First-principles data

Formula, Space group, Case, Method, Remark, Result
C1 Ge3 Si2, Imm2, -, LDA, -, mean atomic volume 17.1 Å3/atom
Mo1 S3 Se1 Ta1, P3m1, -, PBE, doubtful: it includes the strain energy of another functional's geometry, enthalpy of formation -0.93 eV atom⁻¹
Si6 Ta2 Ti1, C222, -, AM05, -, calculated band gap 0.00 eV
Hf1 N1 Zr1, Pm, -, LAK, -, average DOS within approximately ±0.4 eV of the Fermi level 0.390 states/eV per atom
ordered Ge0.2Si0.8C, R3m, -, PET-OMat-S (machine-learned potential), -, incompressibility 200 GPa
Ge1 Si5 W3, Imm2, ε_biax = -1.6% in the (001) plane, PBE, -, average DOS within approximately ±0.2 eV of the Fermi level 0.124 states/eV per atom; energy difference ΔE with respect to the unstrained lattice 11.50 meV/atom; mean in-plane normal stress in the tension-positive convention -8.247 GPa
Ge2 Pb1 Si1, P3m1, at p = 6 GPa, PBE, -, density of states at the Fermi level 0.211 states/eV per atom; avg. Fermi velocity vF 4.572 10⁵ m/s
vacancy-ordered double perovskite Cs2TeCl6, -, -0.5% axial strain in the [110] direction, LDA, doubtful, hole conductivity effective mass (directional harmonic mean) 1.582 m₀